Simulation summary

LiO4Br, 2D sheet by HSE06 -> ionization energy 9.62 eV
Bi2Se2Te, 2D sheet by PBE -> ionization energy 5.96 eV
VNbS4, 2D sheet by rSCAN -> ionization energy 6.23 eV
SnSe2, 2D sheet by PBE -> ionization energy 6.05 eV
WMoO6, 2D sheet by PBE (remark: doubtful) -> ionization energy 8.14 eV
MoSe2, 2D sheet, +2% in-plane uniaxial strain perpendicular to the shortest lattice vector by PBEsol -> ionization energy 5.40 eV
Bi2SeTe2, sheet by PBE -> ionization energy 5.49 eV
PtPdSe2S2, 2D sheet by AM05 -> ionization energy 5.16 eV
GeBi2Te4, 2D sheet, +1.6% in-plane uniaxial strain perpendicular to the shortest lattice vector by HSE06@PBE -> ionization energy 5.49 eV
GaSe, sheet, +2% biaxial strain in its plane by HSE06@PBE -> ionization energy 6.21 eV
InGaSe2, sheet, +1.6% uniaxial strain in its plane, at right angles to a shortest lattice vector by LDA (remark: doubtful) -> ionization energy 6.04 eV
GaTe, 2D sheet by r2SCAN -> ionization energy 5.52 eV
GeSb2Te4, 2D sheet by PBEsol -> ionization energy 4.85 eV
WSe2, 2D sheet, biaxially strained in plane by +1% by PBEsol -> ionization energy 5.16 eV
SnO, 2D sheet, uniaxial strain ε_xx = -3%, x ∥ shortest lattice vector by r2SCAN -> ionization energy 5.73 eV
W2SeTe3, sheet by HSE06@PBE (remark: doubtful) -> ionization energy 5.00 eV
GeSSe, sheet, on the lattice of PtSSe by r2SCAN (remark: doubtful) -> ionization energy 6.72 eV
BSb, 2D sheet, biaxially strained in plane by +1% by HSE06@PBE -> ionization energy 4.64 eV
BiScSTe2, 2D sheet by HSE06 (remark: doubtful) -> ionization energy 6.29 eV
HfSe2, 2D sheet by r2SCAN -> ionization energy 5.94 eV
BiSbS3, 2D sheet by r²SCAN+D4 (remark: doubtful) -> ionization energy 6.34 eV
HfTiSe4, 2D sheet, using the HfZrSe4 cell parameters by r2SCAN -> ionization energy 5.78 eV
MnNi2Cl6, 2D sheet by PBEsol+U -> ionization energy 6.93 eV
MgI2, 2D sheet by PBE+D3(BJ) -> ionization energy 6.54 eV
ZnCl2, 2D sheet by LDA -> ionization energy 7.82 eV
WMoSe4, 2D sheet by SCAN -> ionization energy 5.38 eV
WMo2Re2S10, 2D sheet by AM05 -> ionization energy 4.64 eV
SnSSe, 2D sheet by HSE06 -> ionization energy 6.63 eV
CuTe2Cl, 2D sheet by WC -> ionization energy 5.00 eV
TiSn2S6, 2D sheet, biaxially strained in plane by +0.75% by LDA -> ionization energy 6.53 eV
In2TeSe, 2D sheet, -1% in-plane uniaxial strain perpendicular to the shortest lattice vector by r2SCAN (remark: doubtful) -> ionization energy 5.58 eV
YCl3, sheet by PBEsol -> ionization energy 8.35 eV